| crystal | space group | case | functional | energy relative to the unstrained cell [meV/atom] | mean in-plane stress, positive in tension [GPa] |
|---|---|---|---|---|---|
| orthorhombic ordered InTe0.5S0.5 | No. 46 | (001)-plane biaxial strain: +1.2% | DFT (PBEsol) | 1.298 | 0.617 |